r²SCAN gives Fe₂NiGa (I4/mmm, No. 139) a m(Fe) of 2.75 μB, a m(Ni) of 0.43 μB and a m(Ga) of -0.10 μB.